First-principles data

6H-cadmium iodide (space group P-3m1, trigonal), mobile electrons | HSE06 with spin–orbit coupling | Seebeck coefficient S at T = 300 K and doping concentration 1e+18 cm⁻³ -522 μV K⁻¹ | Seebeck coefficient S at T = 300 K and doping concentration 1e+19 cm⁻³ -324 μV K⁻¹ | Seebeck coefficient S at T = 300 K and doping concentration 1e+20 cm⁻³ -138 μV K⁻¹ | Seebeck coefficient S at T = 300 K and doping concentration 1e+21 cm⁻³ -36 μV K⁻¹
K2Pb(SO4)2 (space group R-3m), electrons | HSE06 with spin–orbit coupling | Seebeck coefficient S at T = 300 K and doping concentration 1e+18 cm⁻³ -708 μV K⁻¹ | Seebeck coefficient S at T = 300 K and doping concentration 1e+19 cm⁻³ -510 μV K⁻¹ | Seebeck coefficient S at T = 300 K and doping concentration 1e+20 cm⁻³ -316 μV K⁻¹ | Seebeck coefficient S at T = 300 K and doping concentration 1e+21 cm⁻³ -142 μV K⁻¹
Zn2InTaN4 (space group Pmn21, orthorhombic), mobile electrons | HSE06 with spin–orbit coupling | Seebeck coefficient S at T = 300 K and doping concentration 1e+18 cm⁻³ -415 μV K⁻¹ | Seebeck coefficient S at T = 300 K and doping concentration 1e+19 cm⁻³ -223 μV K⁻¹ | Seebeck coefficient S at T = 300 K and doping concentration 1e+20 cm⁻³ -73 μV K⁻¹
Ag2CdSiTe3S (space group Cm), electrons | r²SCAN with spin–orbit coupling (remark: The undoped crystal's own electrons and holes change the coefficient by 10 μV/K or more up to 10¹⁸ per cm³ at 900 K, and the second set's often at heavier doping and lower temperature too. Those values hang on the gap, and on giving electrons and holes the same relaxation time. r2SCAN usually makes a gap too narrow. HSE06 gives these bands a gap of 1.13 eV) | Seebeck coefficient S at T = 300 K and doping concentration 1e+18 cm⁻³ -245 μV K⁻¹ | Seebeck coefficient S at T = 300 K and doping concentration 1e+19 cm⁻³ -92 μV K⁻¹ | Seebeck coefficient S at T = 300 K and doping concentration 1e+20 cm⁻³ -48 μV K⁻¹
zinc hexafluoroantimonate (ZnSb2F12) (space group P-1, triclinic), mobile holes (h⁺) | r²SCAN with spin–orbit coupling (remark: The holes are so heavy that they may hop rather than move in bands, which the calculation assumes) | Seebeck coefficient S at T = 300 K and doping concentration 1e+18 cm⁻³ 803 μV K⁻¹ | Seebeck coefficient S at T = 300 K and doping concentration 1e+19 cm⁻³ 605 μV K⁻¹ | Seebeck coefficient S at T = 300 K and doping concentration 1e+20 cm⁻³ 407 μV K⁻¹ | Seebeck coefficient S at T = 300 K and doping concentration 1e+21 cm⁻³ 209 μV K⁻¹
PtS2 (space group R-3m), holes | r²SCAN with spin–orbit coupling (remark: The undoped crystal's own electrons and holes change the coefficient by 10 μV/K or more up to 10¹⁸ per cm³ at 900 K, and the second set's often at heavier doping and lower temperature too. Those values hang on the gap, and on giving electrons and holes the same relaxation time. r2SCAN usually makes a gap too narrow. HSE06 gives these bands a gap of 2.11 eV) | Seebeck coefficient S at T = 300 K and doping concentration 1e+18 cm⁻³ 774 μV K⁻¹ | Seebeck coefficient S at T = 300 K and doping concentration 1e+19 cm⁻³ 576 μV K⁻¹ | Seebeck coefficient S at T = 300 K and doping concentration 1e+20 cm⁻³ 378 μV K⁻¹ | Seebeck coefficient S at T = 300 K and doping concentration 1e+21 cm⁻³ 181 μV K⁻¹
MgSiO3 post-perovskite (space group Cmcm), electrons | r²SCAN with spin–orbit coupling | Seebeck coefficient S at T = 300 K and doping concentration 1e+18 cm⁻³ -377 μV K⁻¹ | Seebeck coefficient S at T = 300 K and doping concentration 1e+19 cm⁻³ -188 μV K⁻¹ | Seebeck coefficient S at T = 300 K and doping concentration 1e+20 cm⁻³ -56 μV K⁻¹
CaPtSi (space group P213, cubic), mobile holes (h⁺) | HSE06 with spin–orbit coupling | Seebeck coefficient S at T = 300 K and doping concentration 1e+18 cm⁻³ 7 μV K⁻¹ | Seebeck coefficient S at T = 300 K and doping concentration 1e+19 cm⁻³ 7 μV K⁻¹ | Seebeck coefficient S at T = 300 K and doping concentration 1e+20 cm⁻³ 7 μV K⁻¹ | Seebeck coefficient S at T = 300 K and doping concentration 1e+21 cm⁻³ 8 μV K⁻¹
Ag2AuPS4 (space group Fmm2, orthorhombic), mobile electrons | HSE06 with spin–orbit coupling | Seebeck coefficient S at T = 300 K and doping concentration 1e+18 cm⁻³ -341 μV K⁻¹ | Seebeck coefficient S at T = 300 K and doping concentration 1e+19 cm⁻³ -158 μV K⁻¹ | Seebeck coefficient S at T = 300 K and doping concentration 1e+20 cm⁻³ -56 μV K⁻¹ | Seebeck coefficient S at T = 300 K and doping concentration 1e+21 cm⁻³ -40 μV K⁻¹
Cu2CdGeSe2S2 (space group C2), holes | HSE06 with spin–orbit coupling | Seebeck coefficient S at T = 300 K and doping concentration 1e+18 cm⁻³ 476 μV K⁻¹ | Seebeck coefficient S at T = 300 K and doping concentration 1e+19 cm⁻³ 288 μV K⁻¹ | Seebeck coefficient S at T = 300 K and doping concentration 1e+20 cm⁻³ 143 μV K⁻¹ | Seebeck coefficient S at T = 300 K and doping concentration 1e+21 cm⁻³ 60 μV K⁻¹
Mg3Al14O24 (space group Cm, monoclinic), mobile electrons | r²SCAN with spin–orbit coupling | Seebeck coefficient S at T = 300 K and doping concentration 1e+18 cm⁻³ -376 μV K⁻¹ | Seebeck coefficient S at T = 300 K and doping concentration 1e+19 cm⁻³ -188 μV K⁻¹ | Seebeck coefficient S at T = 300 K and doping concentration 1e+20 cm⁻³ -56 μV K⁻¹
K5AuAs2 (space group P63/mmc, hexagonal), mobile holes (h⁺) | HSE06 with spin–orbit coupling | Seebeck coefficient S at T = 300 K and doping concentration 1e+18 cm⁻³ 736 μV K⁻¹ | Seebeck coefficient S at T = 300 K and doping concentration 1e+19 cm⁻³ 538 μV K⁻¹ | Seebeck coefficient S at T = 300 K and doping concentration 1e+20 cm⁻³ 344 μV K⁻¹ | Seebeck coefficient S at T = 300 K and doping concentration 1e+21 cm⁻³ 156 μV K⁻¹
BaPdS2 (space group Cmcm, orthorhombic), mobile electrons | r²SCAN with spin–orbit coupling (remark: The undoped crystal's own electrons and holes change the coefficient by 10 μV/K or more up to 10¹⁹ per cm³ at 600 K and up to 10²⁰ at 900 K, and the second set's often at heavier doping and lower temperature too. Those values hang on the gap, and on giving electrons and holes the same relaxation time. r2SCAN usually makes a gap too narrow. HSE06 gives these bands a gap of 1.19 eV) | Seebeck coefficient S at T = 300 K and doping concentration 1e+18 cm⁻³ -423 μV K⁻¹ | Seebeck coefficient S at T = 300 K and doping concentration 1e+19 cm⁻³ -238 μV K⁻¹ | Seebeck coefficient S at T = 300 K and doping concentration 1e+20 cm⁻³ -97 μV K⁻¹ | Seebeck coefficient S at T = 300 K and doping concentration 1e+21 cm⁻³ -73 μV K⁻¹
BiTeSe (space group C2/m, monoclinic), mobile electrons | HSE06 with spin–orbit coupling | Seebeck coefficient S at T = 300 K and doping concentration 1e+18 cm⁻³ -46 μV K⁻¹ | Seebeck coefficient S at T = 300 K and doping concentration 1e+19 cm⁻³ -121 μV K⁻¹ | Seebeck coefficient S at T = 300 K and doping concentration 1e+20 cm⁻³ -75 μV K⁻¹
Ca2MoO5 (space group C2, monoclinic), mobile electrons | HSE06 with spin–orbit coupling (remark: The electrons are so heavy that they may hop rather than move in bands, which the calculation assumes) | Seebeck coefficient S at T = 300 K and doping concentration 1e+18 cm⁻³ -740 μV K⁻¹ | Seebeck coefficient S at T = 300 K and doping concentration 1e+19 cm⁻³ -542 μV K⁻¹ | Seebeck coefficient S at T = 300 K and doping concentration 1e+20 cm⁻³ -349 μV K⁻¹ | Seebeck coefficient S at T = 300 K and doping concentration 1e+21 cm⁻³ -180 μV K⁻¹
BiSb3Te6 (space group R-3m, rhombohedral), mobile holes (h⁺) | HSE06 with spin–orbit coupling | Seebeck coefficient S at T = 300 K and doping concentration 1e+18 cm⁻³ 338 μV K⁻¹ | Seebeck coefficient S at T = 300 K and doping concentration 1e+19 cm⁻³ 274 μV K⁻¹ | Seebeck coefficient S at T = 300 K and doping concentration 1e+20 cm⁻³ 110 μV K⁻¹ | Seebeck coefficient S at T = 300 K and doping concentration 1e+21 cm⁻³ 23 μV K⁻¹